First-principles data

tetragonal YVO4(100) deposited on trigonal Ge2As2Te5(0001) was studied in r2SCAN+rVV10, where its work of separation equals 0.316 J/m², its shortest distance across equals 3.09 Å and its interface dipole equals 0.0609 eV.

Within r2SCAN+rVV10, orthorhombic TiGe2(111) deposited on orthorhombic FeP2(010) (remark: this method failed a lab check: work of separation) is found to have a work of separation of 1.76 J/m².

Ia-3 Y2O3(110) on R-3 MgTiO3(10-14) was studied in r2SCAN+rVV10 with HSE06 band edges, where its valence offset (film less substrate) equals 0.794 eV and its conduction offset (film less substrate) equals 1.21 eV.

Within r2SCAN+rVV10, NbRhSb in Pnma is found to have a density of 9.97 g/cm³, an energy above competing phases of 191 meV/atom, a cohesive energy of 5.53 eV/atom and a states at Fermi level of 0.32 per eV per atom.

Within r2SCAN+rVV10, cubic CdF2(111) deposited on trigonal TiS2(0001) is found to have a work of separation of 0.335 J/m², a shortest distance across of 2.82 Å and an interface dipole of 0.230 eV.

Within r2SCAN+rVV10, orthorhombic BeO2H2(001) deposited on tetragonal CaO2(001) is found to have a work of separation of 0.662 J/m², a shortest distance across of 1.71 Å and an interface dipole of 1.17 eV.

Within r2SCAN+rVV10 with HSE06 band edges, the cubic ZnAl2O4(100)/cubic NbFeSb(100) heterointerface, coincidence cell 2 is found to have a valence offset (film less substrate) of -3.77 eV and a conduction offset (film less substrate) of 1.01 eV.

Within r2SCAN+rVV10, cubic CdTe(110) deposited on tetragonal BaTiO3(110) is found to have a work of separation of 0.554 J/m², a shortest distance across of 2.18 Å and an interface dipole of 0.423 eV.

Within r2SCAN+rVV10 with HSE06 band edges, the monoclinic ZrSe3(001)/cubic BaF2(111) heterointerface is found to have a valence offset (film less substrate) of 3.10 eV and a conduction offset (film less substrate) of -4.79 eV.

Within r2SCAN+rVV10, F-43m BeS(110) on Fm-3m K2Te(110) is found to have a work of separation of 0.482 J/m², a shortest distance across of 2.52 Å and an interface dipole of 1.47 eV.

Pb2Y2O7 in #227 was studied in DFT-r2SCAN, where its net moment equals 0.0 μB/atom.

rhombohedral Ni3Se2(10-11) deposited on monoclinic MoO2(010) was studied in r2SCAN+rVV10, where its work of separation equals 0.604 J/m², its shortest distance across equals 1.94 Å and its contact potential equals -1.45 eV.

F-43m GaP(100) on I41/amd TiO2(112) was studied in r2SCAN+rVV10 with HSE06 band edges, where its valence offset (film less substrate) equals 2.57 eV and its conduction offset (film less substrate) equals 1.19 eV.

hexagonal WS2(0001) deposited on rhombohedral Ba3V2O8(0001) was studied in r2SCAN+rVV10, where its work of separation equals 0.324 J/m², its shortest distance across equals 3.49 Å and its interface dipole equals 0.422 eV.

Within r2SCAN+rVV10, R-3 La4Ti3O12(10-14) on Pm-3m TlCl(100) is found to have a work of separation of 0.685 J/m², a shortest distance across of 2.55 Å and an interface dipole of 0.325 eV.

cubic NaBr(100) deposited on cubic LaP(100) was studied in r2SCAN+rVV10, where its work of separation equals 0.800 J/m², its shortest distance across equals 2.96 Å and its interface dipole equals -0.366 eV.

CuPd(110) bonded to MoN-terminated MoN(11−20) was studied in r2SCAN+rVV10, where its work of separation equals 3.19 J/m², its work of adhesion (at most twice the metal's surface energy) equals 3.19 J/m², its contact angle equals 50.6 degrees and its spacing equals 2.11 Å.

Zr5N2 in #15 was studied in DFT-r2SCAN, where its bulk modulus equals 153 GPa.

Within r2SCAN+rVV10, cubic Au(110) deposited on trigonal Ge2As2Te5(0001) (remark: this method failed a lab check: work of separation) is found to have a work of separation of 1.04 J/m².

a GaAs/Al0.75Ga0.25As0.6875Sb0.3125 heterostructure (substrate: GaAs(001)) was studied in HSE06 + SOC, where its electron barrier from the first layer into the second equals 0.170 eV, its hole barrier from the first layer into the second equals -0.135 eV, its calculated first layer's gap equals 1.30 eV and its calculated second layer's gap equals 1.34 eV.

cubic CdTe(100) deposited on cubic NaF(100) was studied in r2SCAN+rVV10, where its work of separation equals 0.315 J/m², its shortest distance across equals 2.38 Å and its interface dipole equals 1.50 eV.

Within r2SCAN+rVV10, hexagonal VB2(10-11) deposited on rhombohedral AlF3(11-20) is found to have a shortest distance across of 2.17 Å and an interface dipole of -1.08 eV.

Within HSE06 + SOC, an InP0.3125As0.6875/InP0.9375As0.0625 heterostructure (substrate: AlP0.3125Sb0.6875(001)) is found to have an electron barrier from the first layer into the second of 0.295 eV, a hole barrier from the first layer into the second of 0.313 eV, a calculated first layer's gap of 0.619 eV and a calculated second layer's gap of 1.23 eV.

monoclinic ScTaO4(110) deposited on tetragonal CuGaS2(110) was studied in r2SCAN+rVV10, where its work of separation equals 0.984 J/m², its shortest distance across equals 1.91 Å and its interface dipole equals -0.943 eV.